Computed values

According to DFT-PBE, a 2D slab of PdTa2S4Se2 has a work function of 5.49 eV.
According to rSCAN, a 2D slab of TiSSe (remark: doubtful) has a work function of 5.56 eV.
According to DFT-r2SCAN, a sheet of TiCl3 has a work function of 5.42 eV.
At the DFT-PBE level, a 2D slab of Hf4SeS3Te4 (in-plane strain: -1%, biaxial) (remark: doubtful) shows a work function of 4.72 eV.
At the DFT (LDA) level, a 2D slab of GeIn2STe3 (remark: doubtful) shows a work function of 5.23 eV.
According to r2SCAN+rVV10, a sheet of PtSe has a work function of 5.18 eV.
At the DFT-PBE level, a sheet of NbO2 shows a work function of 7.40 eV.
According to DFT-r2SCAN, a 2D slab of WReTe4 has a work function of 4.54 eV.